DFT results

HSE06 ΔSCF on r2SCAN geometries gives interstitial O next to interstitial O in monoclinic ZrO2 (space group P21/c) (charge +2, atom: Zr with 8 O at 2.08 to 2.35 Å, 2.2 Å from the defect) (remark: such values missed their lab check, which had only other elements) a Zr 3d core-level shift relative to the perfect crystal of 0.67 eV.
r2SCAN ΔSCF gives a Zr atom (bonded to 7 O at 1.99 to 2.79 Å; bonded to the added O; 3.6 Å into the amorphous ZrO2 from the electrode's outer plane) at interstitial O (1.7 Å into the amorphous ZrO2 from the electrode's outer plane) in a stack of amorphous ZrO2 between TiN(001) electrodes with 5.2 more O per nm² (remark: atoms' shifts narrowly missed their lab check; one small model of the interface; includes a wider rearrangement of the stack; atoms move off their sites; the shift's zero is unsure by a few tenths of an eV) a Zr 3d binding energy minus its average over sites 3 to 5.5 Å from the metal in amorphous ZrO2 without the defect of -0.52 eV.